Simulation summary

Task: estimate the rVV10 result for Al2 O11 Si3 Sn1 [#1].
Answer: atomic volume 14 Å^3/atom

Task: estimate the vdW-DF2 result for C4 Mo1 Si2 Ti1 [#156].
Answer: atomic volume 12 Å^3/atom

Task: estimate the MACE-MPA-0 (machine-learned potential) result for O4 Rb4 Ru1 [#12] (remark: without LO-TO splitting).
Answer: ω$_{max}$(Γ) 599 1/cm

Task: estimate the PBEsol+DMFT result for Fe1 V5 [#123].
Answer: largest lasting magnetic moment of any d shell in the paramagnetic regime 0.238 Bohr magnetons, maximum instantaneous local moment of a d shell 1.893 Bohr magnetons and quasiparticle mass enhancement 1.310

Task: estimate the DFT-PBEsol result for Cu2 Hf1 Ir1 [#123].
Answer: electrical resistivity at 300 K 26 uOhm cm

Q: What does DFT-PBEsol give for Ba1 Bi10 Sr1 [#12] (applied [010]–[100] shear of +2.25%)?
A: The average DOS within approximately ±0.4 eV of the Fermi level is 0.521 states/eV per atom, the strain energy per atom is 0.727 meV atom⁻¹ and the stress in shear is 0.287 GPa.

Task: estimate the hybrid DFT (HSE06) result for As2 Pd2 Sr1 [#139] (remark: doubtful: it includes the strain energy of another functional's geometry).
Answer: E$_{form}$ -0.9 eV per atom

Task: estimate the DFT-PBEsol result for FeNiSi2 [P4/mmm].
Answer: bulk modulus K 210 GPa

Task: estimate the DFT-PBEsol result for Mo3 V1 [#63].
Answer: electrical resistivity at 300 K 5 uOhm cm

Q: What does LDA (VWN) give for La1 Pd1 Si1 [#187] (uniaxial strain ε = +2.4% along [1-100])?
A: The average DOS within approximately ±0.2 eV of the Fermi level is 0.811 states/eV per atom and the average v$_{F}$ is 3.549 10⁵ m/s.

Task: estimate the PBEsol+U result for HgO [R3m] (on the lattice of CdO).
Answer: average DOS within approximately ±0.2 eV of the Fermi level 0.105 states/eV per atom

Task: estimate the DFT (r2SCAN) result for scandium orthotantalate (ScTaO$_{4}$) [#119] (uniaxial strain ε = -2.25% along [001]).
Answer: lattice parameter a 3.955 angstrom, unit-cell edge length c 10.04 angstrom, volumetric mass density 6.128 g/cc, nearest-neighbor distance averaged over all atoms 1.990 angstrom, distance from scandium to the closest atom in its first coordination shell 2.052 angstrom and maximum first-shell bond length around scandium 2.214 angstrom